ordered AgGa0.875Al0.125O2 (space group P1, triclinic) was studied in r²SCANh, where its computed E_gap with SO coupling equals 1.59 eV, its theoretical density equals 6.31 g/cm^3 and its ΔE vs. competing phases equals 72 meV/atom. Hf24Si7CO64 (space group P-42m, tetragonal) was studied in HSE06, where its computed E_gap with SO coupling equals 6.14 eV. Within HSEsol, ordered PbZr0.2Ti0.8O3 (space group Cmm2, orthorhombic) is found to have a computed E_gap with SO coupling of 3.06 eV, a theoretical density of 8.05 g/cm^3 and a ΔE vs. competing phases of 12 meV/atom. Sn15ZrS32 (space group R-3m, rhombohedral) was studied in r²SCANh, where its computed E_gap with SO coupling equals 1.96 eV, its theoretical density equals 4.26 g/cm^3 and its ΔE vs. competing phases equals 17 meV/atom. Nb7Ga8PO32 (space group Cm, monoclinic) was studied in r²SCANh, where its computed E_gap with SO coupling equals 4.63 eV, its theoretical density equals 5.02 g/cm^3 and its ΔE vs. competing phases equals 64 meV/atom. Within HSEsol, In31SbSe32S16 (space group Cm, monoclinic) is found to have a computed E_gap with SO coupling of 1.95 eV, a theoretical density of 4.25 g/cm^3 and a ΔE vs. competing phases of 65 meV/atom. Within HSE06, Mn3CdSr8Ge8O4S24 (space group I-4, tetragonal) is found to have a computed E_gap with SO coupling of 3.37 eV. ordered K0.5Na0.5BiTi2O6 (space group Amm2, orthorhombic) was studied in HSE06, where its computed E_gap with SO coupling equals 3.71 eV. Within HSEsol, Al32Si15CTe16 (space group P-4, tetragonal) is found to have a computed E_gap with SO coupling of 1.25 eV, a theoretical density of 3.42 g/cm^3 and a ΔE vs. competing phases of 55 meV/atom. Within r²SCANh, Zn16Ti7SnO32 (space group C2) is found to have a computed E_gap with SO coupling of 3.82 eV, a theoretical density of 5.52 g/cm^3 and a ΔE vs. competing phases of 12 meV/atom. ordered BiGa2Te0.125S3.875 (space group P1, triclinic) was studied in r²SCANh, where its computed E_gap with SO coupling equals 2.35 eV, its theoretical density equals 4.60 g/cm^3 and its ΔE vs. competing phases equals 6 meV/atom. Within r²SCANh, Ga8Mg16SbP7N32 (space group Cm, monoclinic) is found to have a computed E_gap with SO coupling of 3.70 eV, a theoretical density of 4.04 g/cm^3 and a ΔE vs. competing phases of 41 meV/atom. Within r²SCANh, GeTe7Se8O32 (space group P1, triclinic) is found to have a computed E_gap with SO coupling of 3.99 eV, a theoretical density of 4.69 g/cm^3 and a ΔE vs. competing phases of 26 meV/atom. Ti16Zn16O47Se (space group P1, triclinic) was studied in r²SCANh, where its computed E_gap with SO coupling equals 3.03 eV, its theoretical density equals 5.27 g/cm^3 and its ΔE vs. competing phases equals 81 meV/atom. Within HSE06 (with r²SCAN's spin-orbit coupling added), Ti8ZnPb7O24 (space group Pm-3m, cubic) (gap: HSE06, wavelength: 589, thickness: 500) is found to have a computed E_gap with SO coupling of 2.34 eV and a computed difference between the minimum direct and fundamental band gaps including spin–orbit coupling of 0.35 eV. ZnSn7Nb8O28 (space group C2) was studied in r²SCANh, where its computed E_gap with SO coupling equals 2.90 eV, its theoretical density equals 5.50 g/cm^3 and its ΔE vs. competing phases equals 121 meV/atom.